Relaxed structures from a DFT study of Cl substituting for Al at the coincidence interface of Al-terminated θ-CuAl2(001) with Ta-terminated WC-type TaN(0001)

They can include metastable forms and reference structures, such as a clean host or a free molecule. Learned potentials proposed many of the starting structures, and made any amorphous part.

A periodic cell (Al61ClCu31N45Ta60), relaxed in r2SCAN with the first 48 atoms held:
198
Lattice="6.0007 6.0007 0 -12.0015 6.0007 0 -0.9272 -0.064 23.9931" pbc="T T T"
Cu -1.676 2.666 0.045
Cu 0.016 4.354 0.049
Al -8.408 5.082 0.227
Al -3.831 6.52 0.214
Al -1 6.489 0.239
Al 1.745 6.916 0.224
Al -7.107 9.763 0.186
Al -3.812 3.678 0.258
Al -6.543 7.135 0.324
Al -4.467 9.224 0.326
Al 0.644 2.031 0.43
Al 2.367 4.183 0.426
Al 4.484 6.301 0.42
Al -0.233 8.9 1.346
N -9.531 5.256 20.32
N -7.523 7.259 20.347
N -5.535 9.249 20.348
N -1.137 2.862 20.418
N -3.934 3.651 20.368
N -6.737 4.447 20.389
N 0.883 4.844 20.41
N -1.928 5.659 20.368
N -12.331 6.046 20.366
N -4.745 6.469 20.356
N 2.879 6.842 20.411
N 0.071 7.654 20.395
N -10.321 8.055 20.365
N -2.721 8.462 20.39
N -8.333 10.058 20.376
Ta -4.314 2.047 21.843
Ta -5.137 4.861 21.806
Ta -7.973 5.676 21.791
Ta -0.339 6.023 21.839
Ta -10.721 6.429 21.774
Ta -3.154 6.846 21.805
Ta -8.712 8.436 21.81
Ta -3.969 9.682 21.793
Ta -6.727 10.421 21.815
Ta -1.525 1.22 21.89
Ta 0.488 3.234 21.888
Ta -2.366 4.076 21.852
Ta 2.478 5.23 21.939
Ta -5.948 7.657 21.87
Ta -1.124 8.832 21.93
Cu -6.841 4.748 23.86
Cu -3.059 8.53 23.858
Cu -11.805 5.641 23.961
Cu -9.945 7.494 23.956
Cu -8.217 8.466 1.94
Cu -5.795 10.91 1.92
Cu -2.86 2.044 1.956
Cu 0.623 5.517 2.002
Cu -5.335 5.34 2.055
Cu -2.601 8.099 2.077
Al -1.356 4.032 2.424
Al -9.688 6.378 2.523
Al -0.569 1.24 2.969
Al 1.462 3.255 3.041
Al -7.699 4.448 3.241
Al -4.508 9.25 3.247
Al 4.29 4.419 3.259
Al -3.246 6.059 3.305
Al -6.432 7.305 3.255
Al -4.593 3.205 3.366
Al 2.468 6.241 3.39
Al -0.522 7.274 3.395
Cu -5.497 11.345 4.235
Cu -2.442 2.365 4.296
Cu -8.556 8.179 4.261
Cu 0.403 5.214 4.406
Cu -5.523 5.298 4.414
Cu -2.534 8.288 4.457
Al -3.397 4.389 5.444
Al -10.561 7.321 5.433
Al -6.556 9.306 5.376
Al 2.53 4.303 5.522
Al 4.465 6.324 5.507
Al -4.606 7.417 5.53
Al -6.511 3.249 5.568
Al -0.408 3.234 5.648
Al -7.594 6.168 5.603
Al 1.396 7.292 5.616
Al -3.551 10.347 5.616
Al -1.56 6.306 5.77
Cu -2.5 2.388 6.684
Cu -8.533 8.246 6.659
Cu -5.551 11.4 6.653
Cu -5.374 5.323 6.775
Cu 0.546 5.232 6.868
Cu -2.6 8.418 6.885
Cu -5.24 9.043 7.4
Al -4.736 3.043 7.741
Al 1.583 3.274 7.942
Al -9.485 6.247 7.944
Al 2.667 6.228 7.879
Al -7.54 10.236 7.889
Al -7.363 4.403 7.954
Al -2.695 4.906 7.996
Al -0.529 1.245 8.108
Al -6.677 7.119 8.141
Al -3.968 7.209 8.492
Cu -0.629 3.78 8.65
Cl -0.19 7.494 8.754
Cu -3.448 9.7 8.931
Cu -2.672 2.381 8.997
Cu -5.46 11.087 8.989
Cu -5.21 5.066 9.13
Cu -8.588 8.296 9.112
Al -3.93 3.597 10.813
Al -6.877 4.422 10.811
Al 0.775 4.775 10.776
Al -9.587 5.292 10.844
Al -1.926 5.548 10.804
Al 2.816 6.857 10.824
Al -10.348 8.027 10.804
Al -5.499 9.29 10.79
Al -8.334 10.053 10.804
Al -0.376 0.096 10.917
Al -1.177 2.812 10.875
Al -4.735 6.527 10.94
Al -7.471 7.191 10.876
Al -2.753 8.416 10.908
Al 0.036 7.636 10.976
Ta -1.543 1.231 13.135
Ta -4.343 2.033 13.128
Ta 0.471 3.225 13.108
Ta -2.338 4.037 13.12
Ta -5.132 4.836 13.14
Ta 2.46 5.231 13.097
Ta -7.926 5.642 13.106
Ta -0.338 6.02 13.126
Ta -10.721 6.435 13.126
Ta -3.122 6.829 13.145
Ta -5.932 7.658 13.115
Ta -8.733 8.444 13.142
Ta -1.133 8.842 13.13
Ta -6.732 10.436 13.122
Ta -3.926 9.641 13.151
N -1.143 2.846 14.592
N -3.946 3.646 14.595
N -6.741 4.449 14.593
N 0.862 4.843 14.583
N -9.536 5.254 14.59
N -1.933 5.644 14.6
N -12.341 6.049 14.59
N -4.738 6.45 14.593
N 2.854 6.842 14.592
N -7.535 7.252 14.586
N 0.055 7.643 14.597
N -10.34 8.055 14.592
N -2.734 8.448 14.598
N -5.54 9.257 14.595
N -8.349 10.056 14.586
Ta -1.537 1.245 16.037
Ta -4.336 2.042 16.038
Ta 0.464 3.246 16.033
Ta -2.333 4.042 16.036
Ta -5.132 4.843 16.031
Ta 2.464 5.246 16.033
Ta -7.932 5.648 16.023
Ta -0.332 6.042 16.038
Ta -10.736 6.45 16.025
Ta -3.131 6.844 16.035
Ta -5.932 7.648 16.026
Ta -8.735 8.449 16.026
Ta -1.131 8.844 16.038
Ta -3.932 9.648 16.028
Ta -6.737 10.451 16.026
N -1.136 2.849 17.495
N -3.935 3.646 17.489
N -6.734 4.446 17.483
N 0.866 4.848 17.496
N -9.534 5.252 17.469
N -1.932 5.648 17.489
N -12.341 6.054 17.48
N -4.735 6.451 17.48
N 2.865 6.848 17.497
N -7.534 7.252 17.472
N 0.066 7.648 17.494
N -10.339 8.057 17.479
N -2.729 8.45 17.485
N -5.536 9.252 17.474
N -8.34 10.056 17.482
Ta -4.331 2.045 18.95
Ta -2.33 4.047 18.945
Ta -5.131 4.847 18.932
Ta -7.928 5.647 18.917
Ta -0.326 6.048 18.949
Ta -10.733 6.452 18.915
Ta -3.128 6.85 18.933
Ta -5.93 7.65 18.925
Ta -8.731 8.453 18.925
Ta -3.927 9.648 18.919
Ta -6.733 10.451 18.927
Ta -1.532 1.25 18.956
Ta 0.468 3.25 18.955
Ta 2.47 5.249 18.958
Ta -1.128 8.848 18.955

A periodic cell (Al61ClCu31N45Ta60), relaxed in r2SCAN with the first 48 atoms held:
198
Lattice="6.0007 6.0007 0 -12.0015 6.0007 0 -0.9272 -0.064 23.9931" pbc="T T T"
Cu -1.676 2.666 0.045
Cu 0.016 4.354 0.049
Al -8.408 5.082 0.227
Al -3.831 6.52 0.214
Al -1 6.489 0.239
Al 1.745 6.916 0.224
Al -7.107 9.763 0.186
Al -3.812 3.678 0.258
Al -6.543 7.135 0.324
Al -4.467 9.224 0.326
Al 0.644 2.031 0.43
Al 2.367 4.183 0.426
Al 4.484 6.301 0.42
Al -0.233 8.9 1.346
N -9.531 5.256 20.32
N -7.523 7.259 20.347
N -5.535 9.249 20.348
N -1.137 2.862 20.418
N -3.934 3.651 20.368
N -6.737 4.447 20.389
N 0.883 4.844 20.41
N -1.928 5.659 20.368
N -12.331 6.046 20.366
N -4.745 6.469 20.356
N 2.879 6.842 20.411
N 0.071 7.654 20.395
N -10.321 8.055 20.365
N -2.721 8.462 20.39
N -8.333 10.058 20.376
Ta -4.314 2.047 21.843
Ta -5.137 4.861 21.806
Ta -7.973 5.676 21.791
Ta -0.339 6.023 21.839
Ta -10.721 6.429 21.774
Ta -3.154 6.846 21.805
Ta -8.712 8.436 21.81
Ta -3.969 9.682 21.793
Ta -6.727 10.421 21.815
Ta -1.525 1.22 21.89
Ta 0.488 3.234 21.888
Ta -2.366 4.076 21.852
Ta 2.478 5.23 21.939
Ta -5.948 7.657 21.87
Ta -1.124 8.832 21.93
Cu -6.841 4.748 23.86
Cu -3.059 8.53 23.858
Cu -11.805 5.641 23.961
Cu -9.945 7.494 23.956
Cu -8.199 8.445 1.938
Cu -5.767 10.873 1.93
Cu -2.844 2.014 1.96
Cu 0.615 5.502 2.008
Cu -5.323 5.325 2.053
Cu -2.57 8.079 2.103
Al -1.325 3.976 2.462
Al -9.669 6.349 2.519
Al -0.556 1.192 2.986
Al 1.48 3.228 3.043
Al -4.572 3.19 3.341
Al -7.71 4.407 3.257
Al -3.273 6.056 3.32
Al -6.413 7.279 3.263
Al -4.472 9.213 3.284
Al -7.689 10.377 3.272
Al 2.479 6.185 3.38
Al -0.497 7.261 3.417
Cu -2.466 2.29 4.307
Cu -8.554 8.123 4.253
Cu -5.472 11.293 4.252
Cu 0.413 5.177 4.411
Cu -5.534 5.261 4.421
Cu -2.505 8.229 4.516
Al -3.413 4.323 5.434
Al -10.582 7.289 5.428
Al -6.536 9.229 5.374
Al 2.492 4.237 5.54
Al 4.435 6.241 5.511
Al -6.47 3.215 5.576
Al -0.443 3.18 5.611
Al -7.607 6.097 5.617
Al 1.403 7.247 5.633
Al -4.571 7.349 5.578
Al -3.525 10.211 5.743
Al -1.552 6.191 5.75
Cu -8.542 8.178 6.646
Cu -2.532 2.313 6.682
Cu -5.562 11.337 6.658
Cu -5.351 5.248 6.792
Cu 0.507 5.2 6.907
Cu -2.406 8.255 7.009
Cu -5.258 8.973 7.415
Al -7.628 10.217 7.81
Al 1.462 3.094 7.875
Al -5.125 2.677 7.994
Al -7.395 4.362 7.964
Al -3.068 4.629 8.041
Al -9.535 6.208 7.979
Al 2.492 6.175 7.999
Al -0.683 1.113 8.137
Al -6.702 7.072 8.131
Cu -0.848 3.65 8.31
Al -0.981 6.527 8.44
Al -3.958 7.156 8.507
Cu -3.505 9.703 8.913
Cu -2.831 2.321 8.966
Cu -5.574 11.009 9.002
Cu -5.288 5.03 9.146
Cu -8.621 8.291 9.082
Al -8.17 10.048 10.733
Al -1.236 2.825 10.756
Al -3.959 3.614 10.798
Al -6.894 4.423 10.833
Al -9.597 5.261 10.846
Al -2.082 5.713 10.813
Al 2.911 6.879 10.82
Al -0.059 7.762 10.779
Al -10.306 7.927 10.76
Al -5.469 9.26 10.813
Al -0.366 0.142 10.918
Al -4.774 6.512 10.947
Al -7.483 7.187 10.855
Al -2.768 8.419 10.89
Cl 0.841 4.845 11.301
Ta -1.528 1.256 13.135
Ta -4.352 2.054 13.089
Ta 0.467 3.221 13.097
Ta -2.345 4.054 13.09
Ta -5.141 4.845 13.144
Ta 2.498 5.253 13.086
Ta -7.933 5.65 13.104
Ta -0.347 6.056 13.12
Ta -10.72 6.445 13.126
Ta -5.939 7.662 13.118
Ta -8.721 8.456 13.12
Ta -1.15 8.85 13.136
Ta -6.717 10.448 13.132
Ta -3.14 6.855 13.156
Ta -3.93 9.651 13.151
N -1.139 2.862 14.578
N -3.945 3.656 14.581
N -6.746 4.456 14.594
N 0.867 4.855 14.567
N -9.538 5.263 14.592
N -1.938 5.66 14.586
N -12.337 6.061 14.596
N -4.747 6.458 14.6
N 2.86 6.856 14.573
N -7.538 7.26 14.586
N 0.051 7.655 14.583
N -10.343 8.068 14.579
N -2.737 8.457 14.609
N -5.542 9.264 14.598
N -8.34 10.068 14.578
Ta -1.536 1.256 16.034
Ta -4.334 2.05 16.024
Ta 0.465 3.256 16.024
Ta -2.334 4.051 16.025
Ta -5.134 4.849 16.03
Ta 2.465 5.256 16.024
Ta -7.934 5.655 16.024
Ta -0.333 6.052 16.028
Ta -10.736 6.459 16.026
Ta -3.133 6.85 16.038
Ta -5.935 7.654 16.028
Ta -8.736 8.458 16.019
Ta -1.132 8.85 16.039
Ta -3.934 9.654 16.031
Ta -6.737 10.459 16.028
N -1.135 2.857 17.489
N -3.933 3.65 17.482
N -6.734 4.451 17.483
N 0.867 4.855 17.487
N -9.535 5.257 17.47
N -1.931 5.652 17.485
N -12.342 6.061 17.479
N -4.737 6.454 17.481
N 2.864 6.854 17.49
N -7.536 7.258 17.471
N 0.068 7.652 17.489
N -10.339 8.065 17.475
N -2.73 8.454 17.486
N -5.537 9.257 17.476
N -8.341 10.062 17.479
Ta -4.33 2.047 18.945
Ta -2.329 4.05 18.941
Ta -5.131 4.849 18.932
Ta -7.928 5.65 18.917
Ta -0.326 6.051 18.945
Ta -10.734 6.456 18.914
Ta -3.128 6.852 18.933
Ta -5.931 7.653 18.926
Ta -8.732 8.456 18.923
Ta -3.927 9.651 18.919
Ta -6.734 10.454 18.926
Ta -1.532 1.254 18.954
Ta 0.468 3.254 18.952
Ta 2.47 5.253 18.954
Ta -1.128 8.85 18.955

A periodic cell (Al61ClCu31N45Ta60), relaxed in r2SCAN with the first 48 atoms held:
198
Lattice="6.0007 6.0007 0 -12.0015 6.0007 0 -0.9272 -0.064 23.9931" pbc="T T T"
Cu -1.676 2.666 0.045
Cu 0.016 4.354 0.049
Al -8.408 5.082 0.227
Al -3.831 6.52 0.214
Al -1 6.489 0.239
Al 1.745 6.916 0.224
Al -7.107 9.763 0.186
Al -3.812 3.678 0.258
Al -6.543 7.135 0.324
Al -4.467 9.224 0.326
Al 0.644 2.031 0.43
Al 2.367 4.183 0.426
Al 4.484 6.301 0.42
Al -0.233 8.9 1.346
N -9.531 5.256 20.32
N -7.523 7.259 20.347
N -5.535 9.249 20.348
N -1.137 2.862 20.418
N -3.934 3.651 20.368
N -6.737 4.447 20.389
N 0.883 4.844 20.41
N -1.928 5.659 20.368
N -12.331 6.046 20.366
N -4.745 6.469 20.356
N 2.879 6.842 20.411
N 0.071 7.654 20.395
N -10.321 8.055 20.365
N -2.721 8.462 20.39
N -8.333 10.058 20.376
Ta -4.314 2.047 21.843
Ta -5.137 4.861 21.806
Ta -7.973 5.676 21.791
Ta -0.339 6.023 21.839
Ta -10.721 6.429 21.774
Ta -3.154 6.846 21.805
Ta -8.712 8.436 21.81
Ta -3.969 9.682 21.793
Ta -6.727 10.421 21.815
Ta -1.525 1.22 21.89
Ta 0.488 3.234 21.888
Ta -2.366 4.076 21.852
Ta 2.478 5.23 21.939
Ta -5.948 7.657 21.87
Ta -1.124 8.832 21.93
Cu -6.841 4.748 23.86
Cu -3.059 8.53 23.858
Cu -11.805 5.641 23.961
Cu -9.945 7.494 23.956
Cu -5.773 10.909 1.938
Cu -2.851 2.042 1.951
Cu -5.336 5.382 2.046
Cu 0.624 5.525 2.014
Cu -8.231 8.489 1.954
Cu -2.576 8.143 2.102
Al -1.342 4.026 2.428
Al -9.667 6.398 2.521
Al -0.552 1.244 2.973
Al 1.481 3.28 3.067
Al -7.67 4.479 3.247
Al -4.551 3.265 3.323
Al -3.24 6.097 3.288
Al -6.41 7.355 3.259
Al -4.46 9.29 3.294
Al -7.667 10.418 3.299
Al 2.506 6.234 3.382
Al -0.474 7.312 3.417
Cu -2.419 2.375 4.29
Cu -8.527 8.212 4.295
Cu -5.446 11.383 4.259
Cu -5.492 5.344 4.414
Cu 0.453 5.261 4.434
Cu -2.473 8.318 4.489
Al -3.383 4.396 5.423
Al -6.519 9.338 5.431
Al 4.482 6.349 5.532
Al -10.548 7.38 5.475
Al -4.547 7.458 5.544
Al -6.41 3.287 5.557
Al 2.544 4.349 5.575
Al -7.56 6.206 5.624
Al 1.474 7.345 5.609
Al -0.397 3.304 5.667
Al -1.527 6.276 5.737
Al -3.483 10.313 5.73
Cu -2.489 2.431 6.687
Cu -8.508 8.309 6.702
Cu -5.52 11.433 6.664
Cu -5.301 5.394 6.778
Cu 0.556 5.362 6.911
Cu -2.401 8.345 6.946
Cu -5.178 9.08 7.439
Al -7.268 4.401 7.91
Al -9.383 6.271 7.905
Al 2.67 6.257 7.926
Al -0.452 1.405 8.039
Al -4.964 2.712 7.965
Al 1.617 3.408 8.026
Al -2.963 4.721 8.005
Al -7.452 10.29 8.01
Al -6.623 7.182 8.166
Al -0.976 6.735 8.409
Al -3.923 7.237 8.504
Cu -0.68 4.024 8.66
Cu -3.338 9.767 8.867
Cu -2.652 2.395 8.996
Cu -5.341 11.265 8.989
Cu -5.202 5.006 9.108
Cu -8.564 8.312 9.153
Al 3.531 4.16 10.731
Al 1.61 2.04 10.772
Al -3.93 3.616 10.819
Al -6.869 4.37 10.793
Al 0.778 4.822 10.779
Al -9.552 5.31 10.786
Al -1.877 5.599 10.803
Al 2.787 6.894 10.816
Al -7.493 7.067 10.84
Al 0.023 7.624 10.834
Al -2.645 8.315 10.79
Al -0.458 0.194 10.855
Al -1.175 2.873 10.859
Al -4.671 6.377 10.938
Cl -5.573 9.235 11.37
Ta -1.557 1.251 13.135
Ta -4.354 2.036 13.112
Ta 0.467 3.233 13.103
Ta -2.336 4.043 13.121
Ta 2.45 5.242 13.103
Ta -7.943 5.607 13.102
Ta -0.336 6.028 13.134
Ta -10.734 6.443 13.113
Ta -3.117 6.82 13.131
Ta -5.947 7.598 13.132
Ta -8.753 8.43 13.112
Ta -1.134 8.825 13.117
Ta -3.925 9.622 13.134
Ta -6.761 10.452 13.117
Ta -5.141 4.804 13.154
N -1.145 2.85 14.592
N -3.945 3.639 14.597
N -6.751 4.436 14.597
N 0.862 4.84 14.585
N -9.546 5.238 14.575
N -1.936 5.644 14.604
N -12.353 6.049 14.576
N -4.745 6.435 14.589
N 2.849 6.844 14.593
N -7.55 7.235 14.575
N 0.053 7.642 14.596
N -10.344 8.05 14.58
N -2.742 8.444 14.588
N -5.552 9.247 14.578
N -8.356 10.05 14.574
Ta -1.541 1.244 16.036
Ta -4.338 2.04 16.037
Ta 0.462 3.244 16.031
Ta -2.336 4.041 16.037
Ta -5.138 4.838 16.034
Ta 2.462 5.243 16.032
Ta -7.94 5.639 16.021
Ta -0.335 6.041 16.039
Ta -10.742 6.444 16.015
Ta -3.137 6.84 16.031
Ta -5.94 7.64 16.021
Ta -8.74 8.443 16.017
Ta -1.137 8.839 16.037
Ta -3.939 9.64 16.02
Ta -6.744 10.446 16.018
N -1.137 2.848 17.494
N -3.937 3.643 17.489
N -6.739 4.442 17.482
N 0.865 4.845 17.495
N -9.541 5.247 17.463
N -1.935 5.646 17.489
N -12.344 6.05 17.474
N -4.739 6.448 17.479
N 2.863 6.846 17.495
N -7.539 7.249 17.468
N 0.064 7.646 17.494
N -10.341 8.052 17.472
N -2.735 8.447 17.482
N -5.541 9.248 17.466
N -8.342 10.051 17.477
Ta -4.332 2.043 18.949
Ta -2.331 4.046 18.945
Ta -5.133 4.845 18.932
Ta -7.931 5.645 18.915
Ta -0.327 6.047 18.949
Ta -10.735 6.45 18.911
Ta -3.13 6.849 18.932
Ta -5.932 7.649 18.923
Ta -8.733 8.45 18.922
Ta -3.93 9.647 18.915
Ta -6.735 10.449 18.923
Ta -1.532 1.249 18.955
Ta 0.467 3.248 18.954
Ta 2.469 5.247 18.957
Ta -1.13 8.846 18.954

A periodic cell (Al61ClCu31N45Ta60), relaxed in r2SCAN with the first 48 atoms held:
198
Lattice="6.0007 6.0007 0 -12.0015 6.0007 0 -0.9272 -0.064 23.9931" pbc="T T T"
Cu -1.676 2.666 0.045
Cu 0.016 4.354 0.049
Al -8.408 5.082 0.227
Al -3.831 6.52 0.214
Al -1 6.489 0.239
Al 1.745 6.916 0.224
Al -7.107 9.763 0.186
Al -3.812 3.678 0.258
Al -6.543 7.135 0.324
Al -4.467 9.224 0.326
Al 0.644 2.031 0.43
Al 2.367 4.183 0.426
Al 4.484 6.301 0.42
Al -0.233 8.9 1.346
N -9.531 5.256 20.32
N -7.523 7.259 20.347
N -5.535 9.249 20.348
N -1.137 2.862 20.418
N -3.934 3.651 20.368
N -6.737 4.447 20.389
N 0.883 4.844 20.41
N -1.928 5.659 20.368
N -12.331 6.046 20.366
N -4.745 6.469 20.356
N 2.879 6.842 20.411
N 0.071 7.654 20.395
N -10.321 8.055 20.365
N -2.721 8.462 20.39
N -8.333 10.058 20.376
Ta -4.314 2.047 21.843
Ta -5.137 4.861 21.806
Ta -7.973 5.676 21.791
Ta -0.339 6.023 21.839
Ta -10.721 6.429 21.774
Ta -3.154 6.846 21.805
Ta -8.712 8.436 21.81
Ta -3.969 9.682 21.793
Ta -6.727 10.421 21.815
Ta -1.525 1.22 21.89
Ta 0.488 3.234 21.888
Ta -2.366 4.076 21.852
Ta 2.478 5.23 21.939
Ta -5.948 7.657 21.87
Ta -1.124 8.832 21.93
Cu -6.841 4.748 23.86
Cu -3.059 8.53 23.858
Cu -11.805 5.641 23.961
Cu -9.945 7.494 23.956
Cu -8.197 8.457 1.943
Cu -5.749 10.886 1.933
Cu -2.833 2.033 1.957
Cu -5.312 5.341 2.049
Cu 0.649 5.507 2.009
Cu -2.56 8.105 2.102
Al -1.309 4.003 2.445
Al -9.643 6.369 2.535
Al -0.532 1.21 2.978
Al 1.515 3.24 3.049
Al -4.544 3.225 3.334
Al -7.665 4.438 3.266
Al -3.236 6.074 3.3
Al -6.378 7.315 3.256
Al -4.443 9.246 3.294
Al -7.645 10.387 3.281
Al 2.532 6.207 3.372
Al -0.467 7.271 3.41
Cu -2.413 2.334 4.3
Cu -8.496 8.166 4.276
Cu -5.425 11.338 4.254
Cu 0.479 5.211 4.407
Cu -5.469 5.306 4.422
Cu -2.463 8.263 4.505
Al -3.349 4.36 5.427
Al -10.507 7.318 5.448
Al -6.474 9.284 5.388
Al 2.59 4.285 5.536
Al 4.501 6.309 5.532
Al -6.414 3.247 5.557
Al -0.377 3.226 5.618
Al -7.54 6.134 5.628
Al 1.477 7.3 5.61
Al -4.516 7.395 5.586
Al -3.478 10.252 5.746
Al -1.48 6.232 5.753
Cu -2.467 2.379 6.702
Cu -8.435 8.226 6.671
Cu -5.505 11.375 6.665
Cu -5.285 5.291 6.787
Cu 0.627 5.24 6.859
Cu -2.359 8.299 6.979
Cu -5.253 8.985 7.458
Al -4.926 2.797 7.898
Al 1.552 3.139 7.859
Al -7.285 4.369 7.943
Al -7.574 10.305 7.871
Al -2.891 4.754 7.984
Al -9.448 6.268 7.974
Al 2.588 6.294 7.993
Al -0.566 1.223 8.12
Al -6.628 7.069 8.215
Al -0.778 6.591 8.415
Cu -0.642 3.877 8.56
Al -3.854 7.217 8.565
Cu -3.418 9.789 8.818
Cu -2.667 2.468 9.026
Cu -5.463 11.081 8.988
Cu -5.172 5.034 9.144
Cu -8.567 8.333 9.098
Al 0.879 4.804 10.669
Al -1.065 2.734 10.8
Al -4.044 3.524 10.777
Al 3.658 4.062 10.809
Al -6.873 4.447 10.797
Al -9.602 5.268 10.842
Al 2.801 6.868 10.802
Al 0.029 7.659 10.77
Al -10.317 8.018 10.796
Al -5.533 9.307 10.789
Al -0.361 0.097 10.912
Al -4.867 6.588 10.918
Al -7.527 7.212 10.89
Al -2.807 8.529 10.863
Cl -2.01 5.592 11.374
Ta -1.551 1.226 13.125
Ta -4.36 2.023 13.106
Ta 0.474 3.234 13.089
Ta -2.357 3.995 13.142
Ta -5.154 4.833 13.129
Ta 2.458 5.239 13.095
Ta -7.937 5.641 13.104
Ta -0.332 6.028 13.118
Ta -10.726 6.447 13.127
Ta -3.157 6.849 13.139
Ta -5.957 7.676 13.128
Ta -8.742 8.45 13.149
Ta -1.142 8.839 13.101
Ta -6.741 10.447 13.123
Ta -3.952 9.654 13.153
N -1.148 2.845 14.581
N -3.954 3.637 14.586
N -6.752 4.447 14.585
N 0.858 4.844 14.572
N -9.544 5.258 14.591
N -1.949 5.641 14.587
N -12.347 6.055 14.59
N -4.755 6.454 14.585
N 2.846 6.845 14.589
N -7.545 7.253 14.592
N 0.048 7.639 14.579
N -10.347 8.059 14.593
N -2.745 8.451 14.585
N -5.553 9.261 14.603
N -8.355 10.062 14.588
Ta -1.543 1.248 16.035
Ta -4.343 2.04 16.032
Ta 0.458 3.249 16.027
Ta -2.342 4.042 16.033
Ta -5.141 4.843 16.025
Ta 2.457 5.249 16.032
Ta -7.939 5.648 16.023
Ta -0.34 6.042 16.029
Ta -10.743 6.453 16.026
Ta -3.14 6.845 16.029
Ta -5.94 7.649 16.029
Ta -8.742 8.452 16.029
Ta -1.139 8.843 16.027
Ta -3.939 9.65 16.028
Ta -6.743 10.454 16.029
N -1.14 2.851 17.492
N -3.941 3.646 17.485
N -6.739 4.444 17.477
N 0.86 4.85 17.492
N -9.539 5.253 17.469
N -1.938 5.649 17.482
N -12.346 6.057 17.48
N -4.74 6.45 17.477
N 2.86 6.85 17.494
N -7.539 7.253 17.473
N 0.06 7.648 17.488
N -10.345 8.059 17.478
N -2.734 8.449 17.48
N -5.541 9.254 17.475
N -8.345 10.058 17.483
Ta -4.334 2.045 18.947
Ta -2.333 4.048 18.943
Ta -5.134 4.846 18.93
Ta -7.93 5.647 18.916
Ta -0.329 6.049 18.946
Ta -10.736 6.453 18.915
Ta -3.131 6.85 18.93
Ta -5.932 7.65 18.925
Ta -8.733 8.453 18.926
Ta -3.929 9.649 18.918
Ta -6.735 10.452 18.927
Ta -1.534 1.252 18.956
Ta 0.465 3.251 18.954
Ta 2.467 5.25 18.958
Ta -1.131 8.848 18.952
